Calculated properties

Formula & Space group & System & Theory & Remark & Result \\
\hline
bixbyite In2O3 & Ia-3 & N on O's site next to Sn on In's site, in its lowest form at each charge & hybrid DFT (HSE06) & the pair may not be bound; its two charges lie on unlike sites or axes; not checked against measurements & transition level above valence band (+2/+1) 1.18 eV; pressure coefficient of the transition level's height above the valence band (+2/+1) -7 meV/GPa; pressure coefficient of the transition level's depth below the conduction band (+2/+1) 45 meV/GPa \\
In-Ga-Zn oxide (amorphous, 5:1:3 metal atomic ratio) & - & In atom (bonded to 5 O; 3.29 Å from the defect) at an O vacancy with one H 2.5 Å away (charge -1; as H on metal; the missing O was bonded to 2 In, 1 Ga and 1 Zn; the metals nearest to the vacant site are In at 1.8 Å, In at 1.9 Å, In at 2.7 Å, In at 3.3 Å and Ga at 3.6 Å) & LAK on r2SCAN geometries & such values missed their lab check, which had only other elements; a learned potential made the glass; it may ionize in a larger cell; metals trap two of the electrons, and in HSE06 such forms are almost never as stable as charge +1 & quadrupole coupling C_Q of ¹¹⁵In -207 MHz \\
dissociative ionization of gaseous Sc(CHMe2)Cl2 by electron impact, giving neutral ScCl2, the 2-propyl cation and 2 outgoing electrons & - & - & ωB97M-V//ωB97X-D3(BJ) & not checked against measurements; unsure, as CCSD(T) disagrees & thermochemical threshold energy at 0 K 9.89 eV \\
tetragonal SrTiO3 & I4/mcm & Ru on Ti's site, charge +2, spin 1, about C1 symmetry, nucleus: Ru with 6 O at 1.86 to 1.97 Å, part of the defect and with the most spin & PBEsol on HSE06 geometries & transition-metal guests' couplings missed their lab check; some of the distortion may be the host's own; the orbital term is left out, and may be large & isotropic ¹⁰¹Ru hyperfine coupling a 43.0 MHz; axial ¹⁰¹Ru hyperfine coupling b (A∥ = a + 2b) -13.8 MHz \\
O/Ru(0001) at θ = 1/4 ML, hcp hollow sites, (2×2) & - & band of the C-C stretch of CH bonded to two C and Ru (the 3rd highest in wavenumber of 4 such; one mode per cell) at the reacting site after the step RuCp2 → Ru(C5H5)* + C5H5*, simulation cell of 1.0 nm² & rev-vdW-DF2 & such values missed their lab check in r2SCAN+rVV10; another conformer than in r2SCAN+rVV10; the product may have lower forms & harmonic wavenumber 1100 cm-1 \\
ZrHfO4 & Pc & complex formed by yttrium incorporated on the zirconium sublattice and a vacant oxygen site (Y_Zr–Va_O), O site, 1 Hf + 2 Zr neighbours at a mean 2.11 Å, net moment 0 μB at charge -1 and 1 μB at charge -2, metastable form at charge -1 & DD-r2SCAN & one charge is never the lowest (negative U); the pair isn't bound at some charges; the host also self-traps holes; such values missed their lab check & vertical emission energy if radiative (hole capture at charge -2) 4.78 eV \\
TiSi2 & Fddd & randomly placed Mg atoms on Ti sites, 2.9 per 100 lattice sites, or 9% of the Ti sites & DFT (PBEsol) & - & density 4.05 g/cm³; volume change from the perfect crystal with as many sites (uncertain by 0.5 points or more) 1.3 % \\
4H-SiC & - & complex formed by phosphorus incorporated on the silicon sublattice and titanium incorporated on the silicon sublattice (P_Si–Ti_Si), 4H polytype, charge 0, spin 1/2, on the quasi-cubic site of Si and the quasi-cubic site of Si, about C1 symmetry, nucleus: Ti with 4 C at 2.02 to 2.11 Å, part of the defect and with the most spin & PBEsol on HSE06 geometries & - & net spin on the atom (in its Voronoi cell) 0.557 electrons \\
bare m-ZrO2(-111) surface & - & N atom (bonded to H, C and Si, and to Zr of the surface) of intact adsorbed SiH2(NHtBu)2, adsorbate coverage of 0.75 per nm² & r2SCAN ΔSCF on r2SCAN+rVV10 geometries & its lab check passed, but had no case like this & core-level N 1s binding energy (from the vacuum level of the adsorbate-free surface, calibrated to one measured line) 403.56 eV \\
gaseous TiClBr3 & - & name: tribromochlorotitanium & G0W0@ωB97X-D3(BJ)//ωB97X-D3(BJ) & not checked against measurements & binding energy of occupied level 7 (counted from the highest, with levels of like energy grouped) 13.7 eV; binding energy of occupied level 8 (counted from the highest, with levels of like energy grouped) 24.4 eV; binding energy of occupied level 9 (counted from the highest, with levels of like energy grouped) 25.2 eV \\
monoclinic HfO2 & - & complex formed by niobium incorporated on the hafnium sublattice and silicon incorporated on the hafnium sublattice (Nb_Hf–Si_Hf), μ_tot(q = -2) = 1 μB, μ_tot(q = -3) = 2 μB & hybrid DFT (HSE06) & may be a broken-symmetry spin state; the pair isn't bound at some charges; the host also self-traps holes; such energies were too low in their lab check & vertical emission energy if radiative (hole capture at charge -3) 4.15 eV \\
+1.5% biaxially strained clean GaAs(110) & - & reaction AsH3(g) → AsH2* + H* (dissociative adsorption; AsH2 goes to the Ga atom and H to the As atom) at two bonded surface atoms (bare Ga and bare As), surface supercell of 1.39 nm² & r2SCAN+rVV10 & - & As-Ga distance at the transition state (a bond that the reaction forms) 2.48 Å; H-As distance at the transition state (a bond that the reaction forms) 1.79 Å; As-H distance at the transition state (a bond that the reaction breaks) 1.85 Å; lower bound on the transition state's imaginary frequency 835 cm-1 \\
amorphous Ga-Zn oxide (Ga:Zn = 2:1) & - & Ga atom (bonded to 5 O; 3.93 Å from the defect) at an O vacancy (charge +2; the missing O was bonded to 2 Ga and 1 Zn; nearest metals Zn at 1.9 Å, Ga at 1.9 Å, Ga at 3.0 Å, Zn at 3.3 Å and Ga at 3.5 Å) & HSE06 on r2SCAN geometries & such values missed their lab check; a learned potential made the glass; the sign means little, as η is near 1 & quadrupole coupling C_Q of ⁷¹Ga -10.7 MHz \\
WCl5 adsorbed on bare Si0.5Ge0.5(100), with buckled dimers (p(2×2)) & - & coverage 0.82 per nm², intact & r2SCAN+rVV10 & this method missed its lab check; distant slab atoms move, so it may depend on the cell's size; one random arrangement of the alloy; at best metastable, as a reacted form is lower in r2SCAN+rVV10 & adsorption energy (negative if bound) -2.50 eV \\
Si vacancy containing added H near the interface of Si2N2O with the (001) face of Si & - & 3.5 Å from interface 1 on the Si side & DFT (r2SCAN) & one site in one model; a broken-symmetry spin state; this method missed its lab check & Si-H bond length (charge state 0) 1.491 Å; harmonic Si-H stretch wavenumber (charge state 0) 2143 cm-1; anharmonic Si-H stretch wavenumber (charge state 0) 2058 cm-1; harmonic Si-D stretch wavenumber (charge state 0) 1542 cm-1; anharmonic Si-D stretch wavenumber (charge state 0) 1498 cm-1 \\
Ni(CH2CHCH2)2 adsorbed on Ni/Si-terminated NiSi(111) precovered with 5.2 CH3 per nm² & - & 1.16 nm² cell & RPBE//rev-vdW-DF2 & the same calculation in rev-vdW-DF2 missed its lab check on clean surfaces & adsorption energy (negative if bound) 0.35 eV \\